Calculated properties

Crystal & Case & Theory & Result \\
\hline
transition state in the aqueous cleavage of the Nb-N bond of NbO(OH)2-NHNbO(OH)2 (a cluster model of the oxidised surface of a nitride of Nb) by OH⁻ & 3 further explicit waters, etchant at 1 mol/L, hydrolysis; at this point: Nb-N breaks & B3LYP-D4/C-PCM & distance between the central Nb and the leaving N 2.711 Å; imaginary-mode frequency ν$_{i}$ (magnitude) 222 cm-1 \\
gaseous Nb(NtBu)⁺ & triplet, cation of: (tert-butylimido)niobium & ωB97X-D3(BJ) & d(Nb–N) 1.703 Å \\
gaseous Nb(NMe2)2 & name: bis(dimethylamido)niobium & ωB97X-D3(BJ) & distance from central Nb to ligand N 1.971 Å; bond angle ∠(N–Nb–N) 138 deg \\
gaseous Nb(NtBu)Cl2⁺ & singlet, cation of: (tert-butylimido)dichloroniobium & ωB97X-D3(BJ) & d(Nb–N) 1.689 Å; distance from central Nb to ligand Cl 2.232 Å; bond angle ∠(Cl–Nb–Cl) 110 deg; θ_Cl-Nb-N 104 deg \\
the transition state of the gas-phase ligand exchange Nb((CH3)3CN)(N(CH3)2)3 + AlH3 → NbH((CH3)3CN)(N(CH3)2)2 + AlH2(N(CH3)2) & singlet path, step 2 of 2 & ωB97X-D3(BJ) & length of the Nb–N bond that is cleaved in the reaction 2.26 Å; Mayer bond order (MBO) of the Nb–N bond cleaved during the reaction 0.40; length of the Al–H bond that is cleaved in the reaction 1.95 Å; Mayer bond order (MBO) of the Al–H bond cleaved during the reaction 0.29; Nb-H internuclear distance for the bond formed in going from reactants to products 1.84 Å; Nb-H Mayer bond order (bond formed by the reaction) 0.68 \\
the intermediate in the aqueous cleavage of the Nb-N bond of NbO(OH)2-NHNbO(OH)2 (a cluster model of the oxidised surface of a nitride of Nb) by HCl & 3 further explicit waters, etchant at 1 mol/L, its parts already together, a path on which the metal first binds the new group; at this point: with the bond whole and a new group other than water on the metal & B3LYP-D4/C-PCM & distance between the central Nb and the leaving N 2.280 Å; Nb–Cl distance to the incoming group 2.500 Å; angle subtended at the central atom by the added group and the leaving group 81 deg \\